First-principles data

KMgBi (P4/nmm); DFT (PBEsol); volume 33 Å³/atom
Bi₅SbTe₆ (P3m1), ε_biax = -0.75% in the (0001) plane; GFN1-xTB (tight binding); volume 30 Å³/atom
Fe₄PtNi₃ (Cmmm), uniaxial [010] strain of -1%; EAM (force field); volume 11 Å³/atom
Sn₂GePb₅ (P3m1), uniaxial [0001] strain of -0.75%; PET-OMat-S (machine-learned potential); volume 39 Å³/atom